Simulation summary

Yb7Co4InGe12 [P4/m] by r2SCAN => unscreened plasma energy of free electrons 2.23 eV, least unscreened plasma energy over polarisations 1.47 eV, lowest plasmon 15.95 eV, sunlight absorbed by an opaque piece 48 %, daylight through a 10 nm film 27 %, width of hyperbolic range 0.00 eV
Al4PdNiCo2 [R-3m, #166] by r2SCAN => unscreened plasma energy of free electrons 6.06 eV, least unscreened plasma energy over polarisations 5.90 eV, lowest plasmon 18.58 eV, sunlight absorbed by an opaque piece 45 %, daylight through a 10 nm film 36 %, width of hyperbolic range 0.00 eV
PtPdGe2 [Pmn21, #31] by r2SCAN => unscreened plasma energy of free electrons 4.66 eV, least unscreened plasma energy over polarisations 4.40 eV, lowest plasmon 17.97 eV, sunlight absorbed by an opaque piece 44 %, daylight through a 10 nm film 20 %, width of hyperbolic range 0.00 eV
GaZn2Mg3 [P4/mmm, #123] by r2SCAN => unscreened plasma energy of free electrons 8.79 eV, least unscreened plasma energy over polarisations 8.63 eV, lowest plasmon 12.36 eV, plasmonic quality −ε1/ε2 at 633 nm 3.6, sunlight absorbed by an opaque piece 13 %, daylight through a 10 nm film 26 %
In4Zn2Ca3 [C2/m, #12] by r2SCAN => unscreened plasma energy of free electrons 3.37 eV, least unscreened plasma energy over polarisations 2.84 eV, lowest plasmon 11.73 eV, plasmonic quality −ε1/ε2 at 633 nm 0.36, sunlight absorbed by an opaque piece 40 %, daylight through a 10 nm film 23 %
Al4Ti3C6 [R-3m, #166] by r2SCAN => unscreened plasma energy of free electrons 2.82 eV, least unscreened plasma energy over polarisations 0.69 eV, lowest plasmon 21.53 eV, sunlight absorbed by an opaque piece 59 %, daylight through a 10 nm film 51 %, width of hyperbolic range 0.34 eV
Ga4Pd2Ca3 [C2/m, #12] by r2SCAN => unscreened plasma energy of free electrons 3.36 eV, least unscreened plasma energy over polarisations 2.70 eV, lowest plasmon 12.54 eV, plasmonic quality −ε1/ε2 at 633 nm 0.48, sunlight absorbed by an opaque piece 37 %, daylight through a 10 nm film 30 %
Ir5Nb4Zr [P4/mmm, #123] by r2SCAN => unscreened plasma energy of free electrons 6.92 eV, least unscreened plasma energy over polarisations 6.37 eV, lowest plasmon 13.25 eV, sunlight absorbed by an opaque piece 37 %, daylight through a 10 nm film 14 %, width of hyperbolic range 0.00 eV
Sn3Ni2Y3 [Cmcm, #63] by r2SCAN => unscreened plasma energy of free electrons 2.58 eV, least unscreened plasma energy over polarisations 2.09 eV, lowest plasmon 14.23 eV, sunlight absorbed by an opaque piece 50 %, daylight through a 10 nm film 30 %, width of hyperbolic range 0.00 eV
ScAu4Zn3 [P4/mmm] by r2SCAN => unscreened plasma energy of free electrons 6.81 eV, least unscreened plasma energy over polarisations 6.64 eV, lowest plasmon 11.70 eV, plasmonic quality −ε1/ε2 at 633 nm 0.70, sunlight absorbed by an opaque piece 27 %, daylight through a 10 nm film 28 %
BiZr2Sc [Cmcm, #63] by r2SCAN => unscreened plasma energy of free electrons 2.64 eV, least unscreened plasma energy over polarisations 2.09 eV, lowest plasmon 16.31 eV, sunlight absorbed by an opaque piece 48 %, daylight through a 10 nm film 26 %, width of hyperbolic range 0.00 eV
InZr4Ge7 [I-4m2, #119] by r2SCAN => unscreened plasma energy of free electrons 2.81 eV, least unscreened plasma energy over polarisations 1.86 eV, lowest plasmon 17.15 eV, sunlight absorbed by an opaque piece 42 %, daylight through a 10 nm film 15 %, width of hyperbolic range 0.00 eV
CoLaBN [P4/nmm, #129] by r2SCAN => unscreened plasma energy of free electrons 2.65 eV, least unscreened plasma energy over polarisations 2.56 eV, lowest plasmon 12.63 eV, sunlight absorbed by an opaque piece 55 %, daylight through a 10 nm film 30 %, width of hyperbolic range 0.00 eV
Au6Pd2Nb [C2/m, #12] by r2SCAN => unscreened plasma energy of free electrons 3.63 eV, least unscreened plasma energy over polarisations 3.19 eV, sunlight absorbed by an opaque piece 39 %, daylight through a 10 nm film 11 %, width of hyperbolic range 0.00 eV, mean interband ε2 from 800 to 2500 nm 36
Zr5Bi [P-62m] by r2SCAN => unscreened plasma energy of free electrons 2.87 eV, least unscreened plasma energy over polarisations 2.67 eV, lowest plasmon 16.62 eV, plasmonic quality −ε1/ε2 at 633 nm 0.07, sunlight absorbed by an opaque piece 40 %, daylight through a 10 nm film 18 %
MoTa7 [Pmmm, #47] by r2SCAN => unscreened plasma energy of free electrons 6.63 eV, least unscreened plasma energy over polarisations 5.44 eV, lowest plasmon 22.45 eV, plasmonic quality −ε1/ε2 at 633 nm 0.20, sunlight absorbed by an opaque piece 33 %, daylight through a 10 nm film 33 %
cubic Laves phase Pt2Gd by r2SCAN => unscreened plasma energy of free electrons 3.66 eV, lowest plasmon 12.63 eV, sunlight absorbed by an opaque piece 40 %, daylight through a 10 nm film 16 %, mean interband ε2 from 800 to 2500 nm 39
Pt4La2Sb3As [P-4m2, #115] by r2SCAN => unscreened plasma energy of free electrons 3.83 eV, least unscreened plasma energy over polarisations 2.52 eV, lowest plasmon 14.84 eV, sunlight absorbed by an opaque piece 46 %, daylight through a 10 nm film 27 %, width of hyperbolic range 0.00 eV
MgCu3Zn3 [P63/m] by r2SCAN => unscreened plasma energy of free electrons 7.24 eV, least unscreened plasma energy over polarisations 6.69 eV, lowest plasmon 12.24 eV, plasmonic quality −ε1/ε2 at 633 nm 2.1, sunlight absorbed by an opaque piece 23 %, daylight through a 10 nm film 43 %
CoFeZr2 [Fm-3m, #225] by r2SCAN => unscreened plasma energy of free electrons 4.85 eV, lowest plasmon 16.60 eV, sunlight absorbed by an opaque piece 46 %, daylight through a 10 nm film 20 %, mean interband ε2 from 800 to 2500 nm 16
Pd2RhSb4 [C2/m, #12] by r2SCAN => unscreened plasma energy of free electrons 4.88 eV, least unscreened plasma energy over polarisations 3.60 eV, lowest plasmon 16.79 eV, plasmonic quality −ε1/ε2 at 633 nm 0.25, sunlight absorbed by an opaque piece 37 %, daylight through a 10 nm film 22 %
Ga4Ti3 [I4/mmm, #139] by r2SCAN => unscreened plasma energy of free electrons 3.58 eV, least unscreened plasma energy over polarisations 3.01 eV, lowest plasmon 16.28 eV, sunlight absorbed by an opaque piece 48 %, daylight through a 10 nm film 23 %, width of hyperbolic range 0.00 eV
Pt3LaSi2 [C2/m, #12] by r2SCAN => unscreened plasma energy of free electrons 2.73 eV, least unscreened plasma energy over polarisations 1.95 eV, lowest plasmon 15.39 eV, plasmonic quality −ε1/ε2 at 633 nm 0.27, sunlight absorbed by an opaque piece 42 %, daylight through a 10 nm film 33 %
Ga4Ag2Mg [Imm2, #44] by r2SCAN => unscreened plasma energy of free electrons 8.34 eV, least unscreened plasma energy over polarisations 6.86 eV, lowest plasmon 12.38 eV, plasmonic quality −ε1/ε2 at 633 nm 1.4, sunlight absorbed by an opaque piece 17 %, daylight through a 10 nm film 20 %